With ωB97M-V/SMD//B3LYP-D4, we obtain for the second transition state in the aqueous cleavage of the Al-O bond of Al(OH)2(H2O)-OAl(OH)2(H2O) (a cluster model of Al2O3) by oxalic acid (3 further explicit waters, etchant at 1 mol/L, a path on which the metal first binds the new group; at this point: Al-O forms) an Al-O WBO (bond to leaving group) of 0.46, an IAO charge on the central Al atom of 1.55 e, an IAO partial charge of the leaving oxygen atom of -0.91 e and a Wiberg index of the developing Al···O bond of 0.04.